Simulation summary

## ThMgAsN (space group P4/nmm), temperature: 300, mass of: Th, mass: 124.0
Boltzmann equation in the hybrid HSE06, with Th's mass set to 124 results
direction-averaged lattice thermal conductivity κ_lat at 300 K from the HSE06 phonon BTE with one element's atomic mass altered: 12.01 W m⁻¹ K⁻¹
maximum directional κ_lat at T = 300 K from the phonon BTE with HSE06 force constants and an artificial mass for one element: 16.05 W m⁻¹ K⁻¹
phonon thermal conductivity κph in the lowest-κ direction at 300 K, from the Boltzmann equation with the HSE06 hybrid functional and a modified mass for one element: 3.95 W m⁻¹ K⁻¹
phonon thermal conductivity anisotropy (highest/lowest direction) at 300 K from the Boltzmann equation in HSE06, with mass substitution on one element: 4.06
average κL without isotope scattering at 300 K (HSE06 BTE, one element's mass modified): 12.23 W m⁻¹ K⁻¹
mean frequency-normalised phonon broadening at 300 K from HSE06 Boltzmann transport with one element's atomic mass artificially changed: 1.25 %

## ZnAl2GeN4 (space group Pmn21), temperature: 300, mass of: Al, mass: 69.7
Boltzmann equation in the hybrid HSE06, with Al's mass set to 69.7 results
direction-averaged lattice thermal conductivity κ_lat at 300 K from the HSE06 phonon BTE with one element's atomic mass altered: 94.75 W m⁻¹ K⁻¹
maximum directional κ_lat at T = 300 K from the phonon BTE with HSE06 force constants and an artificial mass for one element: 100.36 W m⁻¹ K⁻¹
phonon thermal conductivity κph in the lowest-κ direction at 300 K, from the Boltzmann equation with the HSE06 hybrid functional and a modified mass for one element: 91.65 W m⁻¹ K⁻¹
phonon thermal conductivity anisotropy (highest/lowest direction) at 300 K from the Boltzmann equation in HSE06, with mass substitution on one element: 1.09
average κL without isotope scattering at 300 K (HSE06 BTE, one element's mass modified): 101.84 W m⁻¹ K⁻¹
mean frequency-normalised phonon broadening at 300 K from HSE06 Boltzmann transport with one element's atomic mass artificially changed: 0.43 %

## ScHSe (space group P-6m2), temperature: 300, grain: 20, mass of: Sc, mass: 79.0
Boltzmann equation in the hybrid HSE06, with Sc's mass set to 79 results
direction-averaged lattice thermal conductivity κ_lat at 300 K from the HSE06 phonon BTE with one element's atomic mass altered: 26.96 W m⁻¹ K⁻¹
maximum directional κ_lat at T = 300 K from the phonon BTE with HSE06 force constants and an artificial mass for one element: 32.79 W m⁻¹ K⁻¹
phonon thermal conductivity κph in the lowest-κ direction at 300 K, from the Boltzmann equation with the HSE06 hybrid functional and a modified mass for one element: 24.05 W m⁻¹ K⁻¹
phonon thermal conductivity anisotropy (highest/lowest direction) at 300 K from the Boltzmann equation in HSE06, with mass substitution on one element: 1.36
average κL without isotope scattering at 300 K (HSE06 BTE, one element's mass modified): 32.39 W m⁻¹ K⁻¹
mean frequency-normalised phonon broadening at 300 K from HSE06 Boltzmann transport with one element's atomic mass artificially changed: 0.31 %

## CoAl3O6 (space group R3), temperature: 300, mass of: Co, mass: 69.7
Boltzmann equation in the hybrid HSE06, with Co's mass set to 69.7 results
direction-averaged lattice thermal conductivity κ_lat at 300 K from the HSE06 phonon BTE with one element's atomic mass altered: 34.39 W m⁻¹ K⁻¹
maximum directional κ_lat at T = 300 K from the phonon BTE with HSE06 force constants and an artificial mass for one element: 36.07 W m⁻¹ K⁻¹
phonon thermal conductivity κph in the lowest-κ direction at 300 K, from the Boltzmann equation with the HSE06 hybrid functional and a modified mass for one element: 33.54 W m⁻¹ K⁻¹
phonon thermal conductivity anisotropy (highest/lowest direction) at 300 K from the Boltzmann equation in HSE06, with mass substitution on one element: 1.08
average κL without isotope scattering at 300 K (HSE06 BTE, one element's mass modified): 34.41 W m⁻¹ K⁻¹
mean frequency-normalised phonon broadening at 300 K from HSE06 Boltzmann transport with one element's atomic mass artificially changed: 0.60 %

## B6P (boron subphosphide) (space group R-3m), temperature: 300, grain: 20, mass of: P, mass: 10.8
Boltzmann equation in the hybrid HSE06, with P's mass set to 10.8 results
direction-averaged lattice thermal conductivity κ_lat at 300 K from the HSE06 phonon BTE with one element's atomic mass altered: 221.66 W m⁻¹ K⁻¹
maximum directional κ_lat at T = 300 K from the phonon BTE with HSE06 force constants and an artificial mass for one element: 222.72 W m⁻¹ K⁻¹
phonon thermal conductivity κph in the lowest-κ direction at 300 K, from the Boltzmann equation with the HSE06 hybrid functional and a modified mass for one element: 219.56 W m⁻¹ K⁻¹
phonon thermal conductivity anisotropy (highest/lowest direction) at 300 K from the Boltzmann equation in HSE06, with mass substitution on one element: 1.01
average κL without isotope scattering at 300 K (HSE06 BTE, one element's mass modified): 271.04 W m⁻¹ K⁻¹
mean frequency-normalised phonon broadening at 300 K from HSE06 Boltzmann transport with one element's atomic mass artificially changed: 0.11 %

## Co2O3 (cobaltic oxide) (space group Pbcn), temperature: 300, mass of: Co, mass: 102.9
Boltzmann equation in the hybrid HSE06, with Co's mass set to 102.9 results
direction-averaged lattice thermal conductivity κ_lat at 300 K from the HSE06 phonon BTE with one element's atomic mass altered: 61.03 W m⁻¹ K⁻¹
maximum directional κ_lat at T = 300 K from the phonon BTE with HSE06 force constants and an artificial mass for one element: 67.10 W m⁻¹ K⁻¹
phonon thermal conductivity κph in the lowest-κ direction at 300 K, from the Boltzmann equation with the HSE06 hybrid functional and a modified mass for one element: 48.99 W m⁻¹ K⁻¹
phonon thermal conductivity anisotropy (highest/lowest direction) at 300 K from the Boltzmann equation in HSE06, with mass substitution on one element: 1.37
average κL without isotope scattering at 300 K (HSE06 BTE, one element's mass modified): 61.18 W m⁻¹ K⁻¹
mean frequency-normalised phonon broadening at 300 K from HSE06 Boltzmann transport with one element's atomic mass artificially changed: 0.37 %

## GaCrF6 (space group R-3), temperature: 300, mass of: Ga, mass: 27.0
Boltzmann equation in the hybrid HSE06, with Ga's mass set to 27 results
remark: without scattering by spins
direction-averaged lattice thermal conductivity κ_lat at 300 K from the HSE06 phonon BTE with one element's atomic mass altered: 9.77 W m⁻¹ K⁻¹
maximum directional κ_lat at T = 300 K from the phonon BTE with HSE06 force constants and an artificial mass for one element: 12.59 W m⁻¹ K⁻¹
phonon thermal conductivity κph in the lowest-κ direction at 300 K, from the Boltzmann equation with the HSE06 hybrid functional and a modified mass for one element: 8.37 W m⁻¹ K⁻¹
phonon thermal conductivity anisotropy (highest/lowest direction) at 300 K from the Boltzmann equation in HSE06, with mass substitution on one element: 1.50
average κL without isotope scattering at 300 K (HSE06 BTE, one element's mass modified): 9.79 W m⁻¹ K⁻¹
a-axis lattice thermal conductivity at 300 K (BTE, HSE06, atomic mass of one element modified): 8.37 W m⁻¹ K⁻¹

## AgGaSi2AsP3 (space group P1), temperature: 300, grain: 50, mass of: Si, mass: 72.6
Boltzmann equation in the hybrid HSE06, with Si's mass set to 72.6 results
direction-averaged lattice thermal conductivity κ_lat at 300 K from the HSE06 phonon BTE with one element's atomic mass altered: 16.53 W m⁻¹ K⁻¹
maximum directional κ_lat at T = 300 K from the phonon BTE with HSE06 force constants and an artificial mass for one element: 17.48 W m⁻¹ K⁻¹
phonon thermal conductivity κph in the lowest-κ direction at 300 K, from the Boltzmann equation with the HSE06 hybrid functional and a modified mass for one element: 15.42 W m⁻¹ K⁻¹
phonon thermal conductivity anisotropy (highest/lowest direction) at 300 K from the Boltzmann equation in HSE06, with mass substitution on one element: 1.13
average κL without isotope scattering at 300 K (HSE06 BTE, one element's mass modified): 16.72 W m⁻¹ K⁻¹
mean frequency-normalised phonon broadening at 300 K from HSE06 Boltzmann transport with one element's atomic mass artificially changed: 0.70 %